Computed values

slab model of the antipolar orthorhombic Pbca HfO2 (211) surface (free-standing, 4 cation layers), indexed on a 10.0 × 5.2 × 5.0 Å cell, bare
functional: r2SCAN+rVV10
remark: the same calculation in HSE06 missed its lab check; the k-mesh can miss a band edge
mean bulk-based ionization potential (IP) of the top and bottom surfaces: 7.60 eV

M-phase (P21/c) ZrO2 (100) film with 6 layers of metal ions and vacuum on both sides, at +1.5% biaxial strain, bare
functional: r2SCAN+rVV10
remark: the same calculation in HSE06 missed its lab check; the k-mesh can miss a band edge
mean bulk-based ionization potential (IP) of the top and bottom surfaces: 7.83 eV